crystal; functional; remark; reaction energy relative to isolated adsorbed species, without coadsorbate interactions [eV]
elementary step cyclo[C(CHCH)CH(O)CHCHCHCH]* → cyclo[C(CHC)CH(O)CHCHCHCH]* + H* on the Ru(10-15) surface; r²SCAN+rVV10//rev-vdW-DF2; not checked against measurements; -0.85
(CH3)3CNH2 + O → (CH3)3CNH + OH reaction with all species adsorbed on Mo(110); optB88-vdW//rev-vdW-DF2; not checked against measurements; 0.28